Computed values

Crystal	Space group	Functional	Result
Gd<sub>3</sub>YV<sub>4</sub>O<sub>16</sub>	C222	r2SCAN meta-GGA	3d-projected electron count per V site in the occupied bands 2.9; occupied V 3d band center relative to the valence band maximum -2.97 eV; 2p-projected electron count per O site in the occupied bands 4.8; occupied O 2p band center relative to the valence band maximum -1.90 eV
GdInO<sub>3</sub>	Pnma	r2SCAN meta-GGA	5p-projected electron count per In site in the occupied bands 0.7; occupied In 5p band center relative to the valence band maximum -2.84 eV; 2p-projected electron count per O site in the occupied bands 4.9; occupied O 2p band center relative to the valence band maximum -1.69 eV